Simulation summary

According to GGA-PBEsol, polar orthorhombic (Pca21) Hf0.5Zr0.5O2 with uncompensated vacancies on 1.56% of the O sites ((111) film at -2% biaxial strain, one quasi-random Hf16Zr16O63 cell, uniform polarization reversal with oxygen crossing the cation planes, through Pbcm) (remark: the same calculation in r2SCAN+rVV10 missed its lab check; real films switch at far lower fields) has an E_c,int from the path's maximum slope, forward direction of 17.5 MV/cm and an E_c,int from the path's maximum slope, backward direction of 16.0 MV/cm.

At the r²SCAN level, polar orthorhombic (Pca21) Hf0.5Zr0.5O2 with La on 6.25% of the cation sites and Cl on 3.12% of the anion sites (stress-free, one quasi-random Hf15Zr15La2O62Cl2 cell, uniform polarization reversal through the tetragonal structure) (remark: the same calculation in r2SCAN+rVV10 missed its lab check; the tetragonal structure is distorted; real films switch at far lower fields) shows an E_c,int from the path's maximum slope, forward direction of 14.5 MV/cm and an E_c,int from the path's maximum slope, backward direction of 13.2 MV/cm.